* ordered Cd<sub>0.75</sub>Zn<sub>0.25</sub>Se<sub>0.5</sub>Te<sub>0.5</sub> in Pmm2, #25, neutral Cd-on-Te antisite defect (Cd<sub>Te</sub>) (next to 4 Cd), 32-atom supercell, referenced to the pure elements: MS0 (remark: doubtful: it includes the strain energy of another functional's geometry) formation energy 2.58 eV
* silver copper tin sulfide Ag<sub>2</sub>CuSnS<sub>4</sub> in I-4, #82, neutral interstitial O atom (O<sub>i</sub>), 32-atom supercell, referenced to the pure elements: HSE06 (remark: doubtful: it includes the strain energy of another functional's geometry) formation energy -0.26 eV